First-principles data

freestanding ZrO2 membrane with (011) faces and 8 cation layers, derived from the polar oIII polymorph (Pca2_1), polar axis [001], coverage of 3 H2O per 38 Å² on each face, with 1 H⁺ per 38 Å² shifted from the positive face to the negative face by r²SCAN+rVV10 (remark: not checked against measurements) => ⟨M–O⟩ bond length of 3-coordinated O at the positive polar (P⁺) termination 2.12 Å, average Bader charge on O atoms bonded to 3 cations at the positively polarized surface -1.31 e, average M–OH bond length for OH attached to 1 metal center at the P+ surface 2.08 Å, ⟨q_Bader⟩ for OH coordinated by 1 cation on the positive polar face -0.69 e, average bond length of OH coordinated to 2 cations on the positively polarized surface 2.18 Å, mean atoms-in-molecules (AIM) charge of OH shared by 2 cations on the positively poled face -0.71 e
vacuum-separated HfO2 (100) slab containing 8 cation planes and constructed from the tetragonal structure (space group P42/nmc), indices based on a 3.6 × 3.6 × 5.2 Å unit cell, 2×1 in-plane supercell, no adsorbates by r²SCAN+rVV10 (remark: not checked against measurements; the film left that phase as it relaxed, and what it became depends on the search) => average surface M–O_3c bond length 2.14 Å, average q_Bader of surface O bound to 3 cations -1.31 e
freestanding Hf0.5Zr0.5O2 membrane with (101) faces and 8 cation layers, derived from the polar oIII polymorph (Pca2_1), P ∥ c, alternating Hf/Zr planes, 1 H2O(ads) per face and 1 H⁺ moved (P+ face → P− face) per 37 Å² by r²SCAN+rVV10 (remark: not checked against measurements) => mean bond length of oxygen with 3 cation neighbours on the negatively polarised face 2.13 Å, average Bader charge of O bonded to 3 cations at the negative polar face -1.32 e, average cation–OH bond length for 1-fold coordinated OH on the negative polar surface 2.02 Å, average Bader charge of OH coordinated to 1 cation on the negatively polarized surface -0.67 e, average bond length of OH coordinated to 2 cations on the negatively polarized surface 2.18 Å, average Bader charge q_B of OH bridging 2 cations on the negatively polarised face -0.70 e